monoclinic UCsO3Cl (P21/m); MACE-MPA-0 (machine-learned potential); enthalpy of formation: -2.88 eV/atom
MgZnS2 (P3m1); GW (G₀W₀@r2SCAN); calculated E_gap: 4.12 eV
tetragonal Zn2Au3Ti (P4/mmm); PET-OMat-S (machine-learned potential) (remark: without LO-TO splitting); top zone-centre optical mode: 203 1/cm
Bi2Te3-type In2Te3, germanium at the indium position (Ge_In), 1/14 substitution; HSE06+D3(BJ); density of states within about 0.4 eV of the Fermi energy: 0.252 states/eV per atom
L12 Pt3Cr (Pm-3m), (311) face, thickness t = 3.5 Å; DFT (r2SCAN); magnetic moment: 0.84 μB/atom
tetragonal PdMg2 (I4/mcm), (100) face, thickness t = 9.5 Å; r2SCAN+SOC; density of states within about 0.2 eV of the Fermi energy: 0.395 states/eV per atom
β-RbSiH3, (100) face, thickness t = 13.8 Å; HISS+SOC; calculated smallest valence-to-conduction band gap at the same k-point: 3.590 eV
rhombohedral Sr3SbO6 (R-3), barium at the strontium position (Ba_Sr) (site 1 of 2), 1/12 substitution; DFT (r2SCAN) (remark: doubtful: the average over energy may be far from the value at the Fermi level itself, and can even change the other way); density of states within about 0.4 eV of the Fermi energy: 0.811 states/eV per atom
KBH4 (P42/nmc), (001) surface, 9.8 Å film; DFT (LDA); ionisation energy: 6.68 eV
tetragonal InAuBa2O4 (P4/mmm), cadmium at the indium position (Cd_In), 1/4 substitution; mBEEF (remark: doubtful: the moment doesn't fit the electron count, so bands are partly filled on this k-mesh); total spin moment per cell: 0.781 μB; largest on-site spin moment: 0.070 μB
HfSnS4 (P3m1), neutral S vacancy (site 4 of 8), 48-atom cell, from the pure elements; rVV10; ΔEf: 1.49 eV
rhombohedral In2SrP2 (R-3m), (11-20) face, thickness t = 8.2 Å; DFT (PBEsol); surface formation energy: 0.78 J m⁻²
monoclinic SnSi6C (Cm), (010) face, thickness t = 5.5 Å; DFT (LDA) (remark: doubtful: it includes the strain energy of another functional's geometry); surface formation energy: 1.26 J m⁻²
monoclinic Ta2Al4C5 (C2/m), neutral carbon vacancy (V_C) (next to 4 Al), calculated in a cell of 33 atoms; HSE12; density of states within about 0.4 eV of the Fermi energy: 0.097 states/eV per atom
tetragonal PdRu3Sc4 (P4/mmm), neutral ruthenium vacancy (V_Ru) (site 1 of 3), pure-element reservoirs, 32-atom supercell; hybrid DFT (HSE06) (remark: doubtful: it includes the strain energy of another functional's geometry); ΔEf: 2.42 eV
ScOCl (Pmmn), sheet, 1 layer; r2SCAN+D3(BJ); cleaving energy: 0.22 J m⁻²
triclinic Zn2Au10Sr (P-1), neutral gold self-interstitial (Au_i), calculated in a cell of 26 atoms; SOGGA11; density of states within about 0.4 eV of the Fermi energy: 0.284 states/eV per atom
tetragonal InSbTe2 (P4/mmm), lead at the antimony position (Pb_Sb), 1/8 substitution; N12 (remark: doubtful: it includes the strain energy of another functional's geometry); substitution energy: -0.28 eV
Y6CoSb2 (P-62m); PBEsol+DMFT; largest paramagnetic-state d-shell local moment at long times: 0.238 μB; instantaneous d-shell moment (maximum over sites): 1.490 μB; effective mass enhancement: 1.068
HgCr2Se4 (I41/amd), Ag substituting for Hg, 1 in 4; PET-OMat-S (machine-learned potential); substitution energy: 0.03 eV
tetragonal YGeS (I4/mmm); DFT (r2SCAN); unit cell dimension a: 3.773 Å; cell parameter along the c axis: 17.67 Å
tetragonal Pd3Ge (I4/mcm); DFT (LDA); density of states within about 0.4 eV of the Fermi energy: 0.349 states/eV per atom
Pb3CdSn2S6 (P-1); SG4; calculated HOMO-LUMO energy gap ΔEHL: 0.167 eV
CuIrS2 (P21/m); PET-OMat-S (machine-learned potential); bulk modulus K: 97 GPa